Compound & Space group & System & Functional & Remark & Result \\
\hline
ScGaAl2N4 & Cmmm & - & DFT-r2SCAN & - & E_form -1.25 eV per atom \\
ordered HfS1.25Te0.75 & Pm & +1.6% uniaxial strain along [100] & HISS+SOC & doubtful & calculated minimum direct energy gap 0.585 eV \\
ordered Rb2Se0.5Te0.5 & P4/mmm & - & DFT-PBEsol & - & n_avg (long-wavelength limit, mean over directions) 1.865 \\
CdZnSi2As4 & I-4 & - & DFT-r2SCAN & - & electron band mass 0.10 m0 \\